compound  system  functional  remark  result
bare (100) surface of TiN  ordered monolayer of the alcohol C12H26O (R-OH → RO* + ½ H2, R = dodecyl)  BEEF-vdW on rev-vdW-DF2 geometries  this kind of calculation missed its lab check  grafting density σ with minimum energy per molecule (σ = 3.2, 3.74 or 4.48) 4.48 molecules/nm²
(110) face of bare copper  ordered monolayer of the amine C6H7N (R-NH2 → RNH2*, R = phenyl)  rev-vdW-DF2  this kind of calculation missed its lab check  grafting density σ with minimum energy per molecule (σ = 3.19, 3.72 or 4.46) 3.19 molecules/nm²
bare WC(0001), ending in W  ordered monolayer of the phosphonic acid C8H19O3P (R-PO(OH)2 → RPO3H* + ½ H2, R = octyl)  rev-vdW-DF2  this kind of calculation missed its lab check  grafting density σ with minimum energy per molecule (σ = 3.42, 3.9 or 4.55) 4.55 molecules/nm²
(110) face of bare tantalum  ordered monolayer of the sulfonic acid C12H26O3S (R-SO3H → RSO3* + ½ H2, R = dodecyl)  BEEF-vdW on rev-vdW-DF2 geometries  this kind of calculation missed its lab check  grafting density σ with minimum energy per molecule (σ = 3.72, 4.35 or 5.21) 4.35 molecules/nm²
bare NiAl(110)  ordered monolayer of the amine C10H6F17N (R-NH2 → RNH2*, R = 1H,1H,2H,2H-perfluorodecyl)  r²SCAN+rVV10 on rev-vdW-DF2 geometries  this kind of calculation missed its lab check  grafting density σ with minimum energy per molecule (σ = 2.47, 2.89 or 3.46) 2.89 molecules/nm²
bare (100) surface of MgO  ordered monolayer of the thiol C18H38S (R-SH → RS* + H*, R = octadecyl, H* on a surface anion)  BEEF-vdW on rev-vdW-DF2 geometries  this kind of calculation missed its lab check; at one density or more, protons moved, so the layer isn't quite the equation's product  grafting density σ with minimum energy per molecule (σ = 3.25, 3.79 or 4.55) 3.25 molecules/nm²
(0001) face of bare ruthenium  ordered monolayer of the carboxylic acid C7H5F9O2 (R-COOH → RCOO* + ½ H2, R = 1H,1H,2H,2H-perfluorohexyl)  rev-vdW-DF2  this kind of calculation missed its lab check  grafting density σ with minimum energy per molecule (σ = 2.27, 2.65 or 3.17) 3.17 molecules/nm²
(111) face of bare iridium  ordered monolayer of the carboxylic acid C12H24O3 (R-COOH → RCOO* + ½ H2, R = 11-hydroxyundecyl)  r²SCAN+rVV10 on rev-vdW-DF2 geometries  this kind of calculation missed its lab check  grafting density σ with minimum energy per molecule (σ = 3.93, 4.49 or 5.24) 4.49 molecules/nm²